Calculated properties

GGA-PBEsol gives CeZr2CN2 in #12 an E_form of -1.47 eV/atom.
r²SCAN predicts that CuSiB6 in #64 has an E_form of 0.03 eV/atom.
r²SCAN gives Ti7O6N3 in P-31m (remark: the magnetic order is undecided) a magnetic moment of 0.04 μB per atom.
HSE06 with spin-orbit coupling where it matters, at 300 K predicts that Be2AlCN in #194 has a m*_DOS,h (HSE06) of 0.52 m_0.
r²SCAN gives ThB2C2 in #127 a computed band gap of 0.00 eV.
r²SCAN predicts that ZnTa27WSi8N40 in #156 has a magnetic moment of 0.00 μB per atom.
r2SCAN+rVV10 predicts that the (11-20) surface of Mg5TeSe4 in R3m has an E_surf of 0.74 J m-2.
r2SCAN, against HSE06's band edges predicts that interstitial H in RbGa3O5 in Pbcm has a formation energy of interstitial H⁺ with the Fermi level at the valence band maximum (H2 gas reference) of -2.24 eV.
r2SCAN+D4 predicts that 1T-ZrTe2 in P-3m1 has a mass density of 6.08 g cm⁻³, an energy above the convex hull of competing phases of -78 meV/atom and a total DOS at the Fermi energy of 0.17 per eV per atom. In experiments on it, the density is 6.38 g/cm³.
r²SCAN predicts that the Sc3Al5O12(100) surface in #230 (another cut) (remark: may be polar) has an E_surf of 2.57 J m-2.
HSE predicts that Ni6V2O9 in #12 has a volume per atom of 9.7 Å³ per atom.
HSE06+D3 predicts that Ge3Se5F2 in #4 has an E_form of -0.81 eV/atom.
r²SCAN gives LiScGeO4 in #91 a volume per atom of 10.5 Å³ per atom.
r²SCAN predicts that Zr5In7Ga5Sn3 in I4/m has a mass density of 7.83 g cm⁻³, an energy above the convex hull of competing phases of 97 meV/atom, an E_coh of 3.78 eV/atom and a total DOS at the Fermi energy of 0.39 per eV per atom.
r2SCAN+rVV10 predicts that AgCdGaTe3 in #8 has a magnetic moment of 0.00 μB per atom.
r²SCAN predicts that MgCrO4 in #2 has an E_form of -2.24 eV/atom. In experiments on MgCrO4 (phase not stated), the formation enthalpy is -318.3 kcal/mol.
HSE gives Y2Hf5O13 in #1 a computed minimum vertical gap between the valence and conduction bands of 6.14 eV and a computed band gap in the presence of spin-orbit coupling of 6.09 eV.
HSE gives Cs4Na2Gd2H3F9 in #221 a computed minimum vertical gap between the valence and conduction bands of 4.52 eV.
r²SCAN predicts that the Bi3Mn3O11(100) surface in #201 (remark: perhaps lowered by a distortion) has an E_surf of 0.97 J m-2.
r2SCAN+U+rVV10 predicts that the (111) surface of CuMoO4-III in P-1 has an E_vac − E_VBM of 7.36 eV.
r²SCAN gives Ca2Th2Ge3 in P213 (no spin) an E_form of -0.75 eV/atom.
r2SCAN, against HSE06's band edges predicts that a hydrogen interstitial defect (H_i) in Y6O6(CN2)2Te in #164 has a ΔE_form(H_i, q = +1) at the VBM of 1.87 eV.
r²SCAN predicts that Nb3ReAu2 in #10 has a K0 of 195 GPa.
r2SCAN+rVV10 gives Ac2MgTiS6 in P21/c a volume per atom of 22.5 Å³ per atom.